DFT results

Task: estimate the r2SCAN+rVV10 result for graphite (carbon) in P6_3/mmc.
Answer: formation energy 0.00 eV/atom
Measurements on C (diamond, Fd-3m) find a formation enthalpy of 1.88 kJ/mol, or 0.0195 eV/atom (298 K).